At the harmonic transition-state theory on RPBE//rev-vdW-DF2 level, the reaction Mo(N(CH3)2)* → Mo(CH3NCH2)* + H* on Mo(111) (remark: the barrier may be too low, as DFT didn't follow the whole path) shows a log10 of the forward rate constant in s⁻¹ (200 °C) of 7.4, a log10 of the forward rate constant in s⁻¹ (300 °C) of 8.3, a log10 of the forward rate constant in s⁻¹ (400 °C) of 9.0 and a log10 of the backward rate constant in s⁻¹ (300 °C, per site at unit coverages) of 8.8.
According to harmonic transition-state theory on optB88-vdW//rev-vdW-DF2, the reaction CH2CHO* → CH2CO* + H* on Ru(0001) (remark: the same calculation in rev-vdW-DF2 missed its lab check on barriers) has a log10 of the forward rate constant in s⁻¹ (200 °C) of 11.7, a log10 of the forward rate constant in s⁻¹ (300 °C) of 12.0, a log10 of the forward rate constant in s⁻¹ (400 °C) of 12.2 and a log10 of the backward rate constant in s⁻¹ (300 °C, per site at unit coverages) of 8.6.
According to harmonic transition-state theory on rev-vdW-DF2, the reaction Ni(CH2CHCH2)(Cp)* + O* → Ni(CH2CHCH)(Cp)* + OH* on Ni(111) (remark: this method missed its lab check on barriers) has a log10 of the forward rate constant in s⁻¹ (200 °C, per site at unit coverages) of 2.6, a log10 of the forward rate constant in s⁻¹ (300 °C, per site at unit coverages) of 4.3, a log10 of the forward rate constant in s⁻¹ (400 °C, per site at unit coverages) of 5.5 and a log10 of the backward rate constant in s⁻¹ (300 °C, per site at unit coverages) of -7.4.
At the harmonic transition-state theory on r²SCAN+rVV10//rev-vdW-DF2 level, the reaction Ir(Cp)* + O* → Ir(cyclo[CCHCHCHCH])* + OH* on Ir(211) (remark: the same calculation in rev-vdW-DF2 missed its lab check on barriers) shows a log10 of the forward rate constant in s⁻¹ (200 °C, per site at unit coverages) of 2.0, a log10 of the forward rate constant in s⁻¹ (300 °C, per site at unit coverages) of 3.9, a log10 of the forward rate constant in s⁻¹ (400 °C, per site at unit coverages) of 5.3 and a log10 of the backward rate constant in s⁻¹ (300 °C, per site at unit coverages) of 3.8.